First-principles data

Calculations on an oxygen substitutional on phosphorus (O_P) in GaP with DD-RSH-CAM yield a distance from the O atom to its nearest neighbour, Ga (charge +1) of 1.99 Å, a displacement of the O atom from the lattice site (charge +1) of 0.41 Å, a distance from the O atom to its nearest neighbour, Ga (charge 0) of 2.09 Å, a displacement of the O atom from the lattice site (charge 0) of 0.07 Å, a distance from the O atom to its nearest neighbour, Ga (charge -1) of 2.05 Å and a displacement of the O atom from the lattice site (charge -1) of 0.11 Å.